First-principles data

With DFT-r2SCAN, we obtain for TiMg in Cmme a theoretical density of 3.08 g/cm^3, a decomposition energy (negative if stable) of 28 meV atom⁻¹, an E_coh of 3.17 eV/atom and an electronic density of states at the Fermi level N(EF) of 0.50 per eV per atom.
Calculations on Nd5Ru19P12 in P-62m with DFT-r2SCAN yield a theoretical density of 9.16 g/cm^3, a decomposition energy (negative if stable) of -22 meV atom⁻¹ and an electronic density of states at the Fermi level N(EF) of 0.45 per eV per atom.
With DFT-r2SCAN, we obtain for CaIr3B2 in P6/mmm a theoretical density of 13.32 g/cm^3, a decomposition energy (negative if stable) of 10 meV atom⁻¹, an E_coh of 6.62 eV/atom and an electronic density of states at the Fermi level N(EF) of 0.16 per eV per atom.
With DFT-r2SCAN, we obtain for SrPbTi2O6 in Amm2 a theoretical density of 6.52 g/cm^3, a decomposition energy (negative if stable) of 6 meV atom⁻¹ and an E_coh of 6.08 eV/atom.